{"formula": "interstitial C near the SiO2/4H-SiC interfaces on both polar faces (model 3)", "case": "d = 1.9 Å into 4H-SiC, interface 1, 4H-SiC (0001) (Si face)/SiO2, q = +2: bonded to 1 C + 2 Si, q = -2: bonded to 4 Si", "xc": "HSE06", "remark": "one site in one model; the defect moves or rebonds away from this site; its depth differs with its charge; this method missed its lab check; includes rebonding", "vertical -2 → -1 trap level referenced to the VBM of 4H-SiC [eV]": 2.09, "E_relax after vertical transition (-2 → -1) [eV]": 0.89, "configuration-coordinate difference ΔQ between the -1 and -2 charge states [amu^½ Å]": 2.8}